Calculated properties

Within r²SCAN+rVV10, pivalic acid adsorbed on amorphous HfO2 with 6.7 OH/nm² (1.19 nm² periodic slab model) (remark: one patch of a glass that a learned potential made) is found to have a shortest distance from the molecule's O to the surface's Hf of 2.28 Å, a shortest distance from the molecule's H to the surface's O of 1.51 Å, an elongation of the molecule's most stretched O-H bond on adsorption of 7 % and a net Bader charge of the adsorbed molecule of -0.03 e.